Compound, Symmetry, System, Functional, Calculated widest band gap in the vicinity of the Fermi level [eV], Calculated energy separation between the highest filled and lowest empty states [eV]
Ge3Si, P3m1, "neutral point defect Si_Ge (site 6 of 6), 32-atom host supercell", PBE, 0.264, 0.264
Zr2GeSiO8, I-4, "neutral O vacancy (next to 1 Ge), 24-atom cell", HSE06@PBE, 4.218, 4.218